DFT results

N adsorbed on clean Mo(211), coverage 8.3 nm⁻² (surface unit cell of 0.97 nm²) was studied in rev-vdW-DF2//r2SCAN+rVV10 (remark: a rebuilt layer, which a real surface needn't reach; r2SCAN+rVV10 missed its lab check on level shifts; r2SCAN+rVV10's magnetism here may be an artefact), where its work function equals 4.77 eV and its change in work function from the unmodified surface equals 0.42 eV.

A free-standing [100] NW (diameter 0.83 nm) of zirconium disilicide [Cmcm, orthorhombic] (Zr4Si8 per period, 12 atoms in total) was studied in r²SCAN (remark: this method missed its lab check on elements' work functions; partly reconstructed from the ideal cut), where its work function equals 4.10 eV.

Within rev-vdW-DF2, an adlayer of dmap on Al/Cu-terminated η2-CuAl(001) (axes b < c < a) (1.23 nm² cell, dmap: 1-dimethylamino-2-propoxide) is found to have a work function (0.8 per nm²) of 3.37 eV, a mean Bader charge per adsorbate (0.8 per nm²) of -0.98 e, a work function (1.6 per nm²) of 2.95 eV, a mean Bader charge per adsorbate (1.6 per nm²) of -0.98 e, a work function (2.4 per nm²) of 2.57 eV and a mean Bader charge per adsorbate (2.4 per nm²) of -0.96 e.

an adlayer of CH3 on Al/Cu-terminated θ-CuAl2(101) (1.41 nm² surface supercell) was studied in rev-vdW-DF2, where its work function (5.7 per nm²) equals 4.35 eV, its mean Bader charge per adsorbate (5.7 per nm²) equals -0.68 e, its work function (7.1 per nm²) equals 4.43 eV and its mean Bader charge per adsorbate (7.1 per nm²) equals -0.67 e.

An unsupported 0.21-nm-thick nanosheet with (110) faces, made of purple gold [Fm-3m, cubic] (number of atomic layers N = 1) was studied in PBEsol on rescaled r2SCAN geometries (remark: this method missed its lab check on elements' work functions), where its work function equals 4.33 eV.

Within PBEsol on rescaled r2SCAN geometries, a free-standing [10-10] NW (diameter 0.64 nm) of Pd2Al3 [P-3m1, trigonal] (Al9Pd6 per period, 15 atoms in total) (remark: this method missed its lab check on elements' work functions; partly reconstructed from the ideal cut) is found to have a work function of 4.28 eV.

A free-standing [100] NW (diameter 0.47 nm) of Al3Hf [I4/mmm, tetragonal] (D0_22, 4-atom repeat unit (Al3Hf)) was studied in PBEsol on rescaled r2SCAN geometries (remark: this method missed its lab check on elements' work functions), where its work function equals 3.92 eV.

Within rev-vdW-DF2, an adlayer of acac on Rh(100) (1.82 nm² cell, acac: acetylacetonate) is found to have a work function (0.6 per nm²) of 5.00 eV, a mean Bader charge per adsorbate (0.6 per nm²) of -0.67 e, a work function (1.1 per nm²) of 4.74 eV, a mean Bader charge per adsorbate (1.1 per nm²) of -0.69 e, a work function (1.7 per nm²) of 4.52 eV and a mean Bader charge per adsorbate (1.7 per nm²) of -0.70 e.

A free-standing [10-10] NW (diameter 0.44 nm) of ditantalum nitride [P-3m1, trigonal] (Ta4N2 per period, 6 atoms in total) was studied in PBEsol on rescaled r2SCAN geometries (remark: this method missed its lab check on elements' work functions), where its work function equals 3.79 eV.

An unsupported 1.11-nm-thick nanosheet with (001) faces, made of nickel monosilicide [Pnma, orthorhombic] (16 atomic planes, both surfaces ending in Si 0.59 Å above the adjacent Ni plane as cut, ordered Cl overlayer adsorbed on the upper surface at a coverage of 5.9 atoms nm⁻²) was studied in RPBE on rescaled r2SCAN geometries (remark: this method missed its lab check on elements' work functions), where its work function (mean of the top and bottom faces) equals 4.74 eV.

Al-terminated Ni2Al3(10-11) with an adlayer of O atoms (1.21 nm² surface supercell) was studied in rev-vdW-DF2 (remark: the surface itself rearranges; lies above a mixture of thinner and denser layers in rev-vdW-DF2; may be far too high, as forms that rebuild the surface were set aside), where its work function (14.1 per nm²) equals 4.60 eV and its mean Bader charge per adsorbate (14.1 per nm²) equals -1.69 e.

A free-standing [111] NW (diameter 0.56 nm) of nickel [Fm-3m, cubic] (14 atoms/cell) was studied in PBEsol (remark: this method missed its lab check on elements' work functions), where its work function equals 4.39 eV.